Calculated properties

Crystal & Symmetry & System & Functional & Result \\
\hline
orthorhombic C1 F1 I3 & Pnma, #62 & at 6 GPa & HSE06+D3 & computed E$_{gap}$ 2.62 eV \\
Mo6Al7 & R-3m & +2% uniaxial strain along [0001] & AM05 & electronic DOS in a window of about ±0.4 eV centered on the Fermi energy 0.591 states/eV per atom \\
Cu2SnO4 & C2/m & - & r²SCAN & electronic DOS in a window of about ±0.2 eV centered on the Fermi energy 0.140 states/eV per atom; DOS spin polarization near E$_F$ -100 %; largest local spin magnetic moment μ$_{spin}$ 0.649 Bohr magnetons \\
YPt3B2 & P6/mmm & - & HSE06 & mean atomic volume 14.0 Å³ per atom \\